Al8Co16Mn7Y [Fm-3m, no. 225] by r2SCAN -> magnetic moment 0.00 μB/atom